## a-InGaZnO (In:Ga:Zn = 2:3:1), Ga atom (neighbours O at 1.83, 1.87, 1.93, 2.03 and 2.09 Å; nearest metal Ga at 3.01 Å; 2.85 Å from the defect) at interstitial H (charge +1; as a hydroxyl; nearest metals Ga at 2.6 Å, Ga at 2.6 Å, In at 2.7 Å, Zn at 2.8 Å and Ga at 2.8 Å)
r2SCAN results
remark: not checked against measurements; a learned potential made the glass; includes a lasting rearrangement of the glass; without the cell's charged background, about 0.2 eV higher per unit of positive charge; with the core hole its sign may differ
initial-state contribution to the Ga 1s binding energy shift from the average over Ga atoms in the defect-free film: -0.01 eV
initial-state chemical shift of the Ga 1s XPS binding energy from the same atom's defect-free value: 0.32 eV

## F- and NH-terminated amorphous Si3N4 (4.3 and 4.3 per nm², respectively), C atom (in C2H3O2; bonded to 3 H and C) of reacted acetic acid (split into C2H3O2 (on Si) and H (on N)), coverage 0.86 per nm²
r²SCAN ΔSCF on r²SCAN+rVV10 geometries results
remark: its lab check passed, but had no case like this; one small patch, and a learned potential made the glass; the surface is metastable, as it has a lower form; other products may be lower
BE(C 1s) relative to E_vac of the surface prior to adsorption (single-line experimental calibration): 290.67 eV

## reaction (MeCp)* → cyclo[C(CH2)CHCHCHCH]* + H* on Si-terminated ZrSi2(021) (axes c < a < b)
RPBE//rev-vdW-DF2 results
forward activation barrier from the adsorbed reactant: 1.31 eV

## hexagonal La2O3 in P-3m1, trigonal, Cu_La
r2SCAN results
remark: the spin is unsure
on-site magnetic moment of Cu in the +4 charge state, integrated over the PAW sphere: 0.03 μ_B
on-site magnetic moment of Cu in the +3 charge state, integrated over the PAW sphere: 0.02 μ_B
on-site magnetic moment of Cu in the -1 charge state, integrated over the PAW sphere: 0.58 μ_B

## Ge on Ta's site in amorphous Ta50Si20N30, mean over sites
RPBE on r²SCAN geometries results
remark: not checked against measurements; a learned potential made the glass; only 2 sites gave a value; sites were chosen for an easy hop of the host's atom
activation barrier for a jump into an adjacent vacant Ta site: 0.75 eV

## α-Ga2O3, S_O, with the pure elements as reservoirs
HSE06 results
remark: not checked against measurements
energy of defect formation with the Fermi level at the gap centre: 4.48 eV
thermodynamically stable charge state at EF = E_VBM + Eg/2: 0.00 e
charge-state +5 formation energy (EF at the VB maximum): -4.72 eV
charge-state +4 formation energy (EF at the VB maximum): -3.29 eV
charge-state 0 formation energy (EF at the VB maximum): 4.48 eV

## formation of [Sn(C10H12N2O8)(H2O)2] from [Sn(OH)4(H2O)2] and C10H16N2O8 in aqueous solution with release of 4 H2O, ligand, in any protonation state: ethylenediaminetetraacetate
LC-ωPBE-D3(BJ)/SMD//B3LYP-D4 with no outer waters results
remark: not checked against measurements, and ωB97M-V/SMD's mean absolute error on binding constants is 9.3 log units
base-10 logarithm of the equilibrium constant at 25 °C: 25.5

## gaseous YCl2Br, name: bromodichloroyttrium
G0W0@ωB97X-D3(BJ)//ωB97X-D3(BJ) results
remark: not checked against measurements
ionization energy of occupied level 7, counted from the highest, degenerate levels grouped: 23.3 eV
ionization energy of occupied level 8, counted from the highest, degenerate levels grouped: 24.2 eV
ionization energy of occupied level 9, counted from the highest, degenerate levels grouped: 34.3 eV

## HF-assisted hydrolysis of the Si–O bond in Si(OH)3-OH in water, 3 further explicit waters, etchant at 1 mol/L, associative path
LC-ωPBE-D3(BJ)/SMD//B3LYP-D4 results
remark: this method missed its lab check
ΔG of the reactant complex vs. separated reactants (25 °C): 21.8 kJ/mol
activation free energy from the separated reactants to the first transition state (Si–O bond formation) at 25 °C: 68.8 kJ/mol
G_rel of the 1st intermediate (adduct, T = 25 °C, referenced to separated reactants): 65.2 kJ/mol
ΔG of the second intermediate vs. separated reactants (adduct, 25 °C): 81.9 kJ/mol
relative Gibbs energy of intermediate 3 (adduct, 25 °C, separated reactants = 0): 65.0 kJ/mol
Gibbs energy ΔG of the post-reactive complex relative to the reactants at infinite separation (25 °C): 21.9 kJ/mol

## otherwise H-covered Si(110), gain peak (mostly the Si-H stretch of SiH bonded to three Si) in the infrared difference spectrum (after less before, reacting groups only, field normal to the surface, 20 cm-1 line width) of the step Br* + H* → HBr(g) (at two bonded surface atoms (Ge-Br and Ge-H)), 1.3 nm² cell
r²SCAN+rVV10 results
remark: the product may have lower forms
harmonic normal-mode frequency: 2140 1/cm

## the aqueous oxidation of the Si-Si bond of Si(OH)3-Si(GeH3)3 (a cluster model of SiGe) by H2O2, 3 further explicit waters, etchant at 1 mol/L, multistep oxidation
ωB97M-V/SMD//B3LYP-D4 results
remark: this method missed its lab check
ΔE‡_elec(gas) contribution to ΔG‡ (25 °C): -16.4 kJ/mol
continuum solvation term of the activation Gibbs energy ΔG‡ at 25 °C: 47.4 kJ/mol
zero-point energy contribution to the Gibbs free energy of activation at 25 °C: 5.7 kJ/mol
thermal enthalpy contribution to ΔG‡ at 25 °C: -5.2 kJ/mol
activation entropy term −TΔS‡ at 25 °C: 66.8 kJ/mol

## NiSi2 in Fm-3m, cubic, Bi_Ni
PBEsol on r²SCAN geometries results
remark: not checked against measurements
Bi impurity formation energy, referenced to bulk Bi and bulk Ni: 7.05 eV

## transition state of the gas-phase ligand exchange SiBr4 + Al(N(CH3)2)3 → SiBr3N(CH3)2 + Al(N(CH3)2)2Br, singlet path
ωB97X-D3(BJ) results
absolute frequency of the imaginary mode: 98 1/cm
net Hirshfeld charge on the first reactant moiety: 0.19 e

## Ge(111), each top Ge atom capped by one H, after adsorption of 1.6 HF nm⁻², 1.25 nm² cell
HSE06//r²SCAN+rVV10 results
remark: a rebuilt layer, which a real surface needn't reach; r2SCAN+rVV10 missed its lab check on level shifts
valence-band maximum (VBM) of the upper half-slab on the absolute vacuum scale: -5.31 eV
E_CBM − E_vac for the slab's top half: -4.10 eV

## dissociation of adsorbed CH2CHC into adsorbed CHCHC and H on Pt(111)
harmonic transition-state theory on RPBE//rev-vdW-DF2 results
log10(k1/s⁻¹), forward step, T = 200 °C: 1.6
log10(k1/s⁻¹), forward step, T = 300 °C: 3.6
log10(k1/s⁻¹), forward step, T = 400 °C: 5.1
log10 of the site-normalized backward rate constant in s⁻¹ at unit coverages, 300 °C: 6.7

## atomic I adsorbed on Si-terminated IrSi(011) (axes b < a < c) precovered with 7.6 Si per nm², 1.57 nm² cell
rev-vdW-DF2 results
remark: the surface itself rearranges
d_min(I–Si), adsorbate I to surface Si: 2.50 Å